Calculated properties

At the DFT-HSE06 level, Hf substituting for Ti (5-fold site) in Ti3SiO8 in Cm (1 in 9) shows a computed largest energy gap near the Fermi level of 4.479 eV and a computed ε(lowest unoccupied) − ε(highest occupied) of 4.479 eV.
At the DFT (LDA) level, BiSn3Au3 in R-3, No. 148 (remark: doubtful: it includes the strain energy of another functional's geometry) shows a ΔEf of -0.07 eV per atom.